yttrium gallium aluminum nitride (YGaAl2N4) (Pm), neutral missing N atom (VN) (next to 3 Al), calculated in a cell of 32 atoms; r²SCAN; net spin moment of the cell: 1 μB; largest spin moment on one atom: 0.072 μB
LaIrNi2 (R3m), (11-20) surface, 8.4 Å film; PET-OMat-S (machine-learned potential); surface energy: 1.49 J/m²